DFT results

Ti5Nb (space group Pmm2, orthorhombic) | PBEsol | longest distance from Ti to its first shell of neighbours 3.016 Å
TiMn5Sn2 (space group Amm2, orthorhombic) | PBE (remark: doubtful) | longest distance from Ti to its first shell of neighbours 2.998 Å
Pb2HfTiO6 (space group Pmm2, orthorhombic), -2% uniaxial deformation along [010] | PBEsol | longest distance from Ti to its first shell of neighbours 2.040 Å | mean transverse strain 0.761 %
TiCoPtAl (space group Pmmm), -0.8% biaxial strain in the (001) plane | PBE | longest distance from Ti to its first shell of neighbours 2.897 Å | strain normal to the (001) plane 0.766 %
Ti5CN4 (space group C2/m, monoclinic), biaxial ε∥ = -1%, (001) plane | PBEsol | longest distance from Ti to its first shell of neighbours 2.138 Å | strain normal to the (001) plane 0.524 %
TiMoSe4 (space group Pmma) | PBE+D3(BJ) | longest distance from Ti to its first shell of neighbours 2.586 Å
TiSiGe (space group C2/m, monoclinic), biaxial ε∥ = +2.4%, (001) plane | PBEsol | longest distance from Ti to its first shell of neighbours 2.991 Å | strain normal to the (001) plane -1.335 %
Ba2SrTi3O9 (space group Cmmm), -1.2% uniaxial strain along [100] | r2SCAN | longest distance from Ti to its first shell of neighbours 1.995 Å | mean transverse strain 0.279 %
KLaTi2O6 (space group Pmm2, orthorhombic), +1.2% uniaxial deformation along [001] | PBE | longest distance from Ti to its first shell of neighbours 2.228 Å | mean transverse strain -0.216 %
Hf2TiNbN4 (space group Pmn21, orthorhombic), biaxial ε∥ = -1%, (001) plane | PBE | longest distance from Ti to its first shell of neighbours 2.253 Å | strain normal to the (001) plane 0.568 %
Ti2NbMo3 (space group Cmmm, orthorhombic), biaxial ε∥ = +1.2%, (001) plane | PBEsol | longest distance from Ti to its first shell of neighbours 3.206 Å | strain normal to the (001) plane -1.363 %
ZrTi3O8 (space group C222, orthorhombic) | PBE | longest distance from Ti to its first shell of neighbours 2.081 Å
HfTi3O8 (space group Cmmm, orthorhombic), biaxial ε∥ = -3%, (100) plane | r2SCAN | longest distance from Ti to its first shell of neighbours 1.980 Å | strain normal to the (100) plane 1.212 %
TiPtSi (space group Pnma, orthorhombic), biaxial ε∥ = +2%, (001) plane | PBEsol | longest distance from Ti to its first shell of neighbours 3.387 Å | strain normal to the (001) plane -1.374 %
TiB (space group Pnma) | PBEsol | longest distance from Ti to its first shell of neighbours 2.526 Å
titanium monosilicide (TiSi) (space group Cmmm, orthorhombic), biaxial ε∥ = +4.5%, (010) plane | PBEsol | longest distance from Ti to its first shell of neighbours 2.744 Å | strain normal to the (010) plane -7.551 %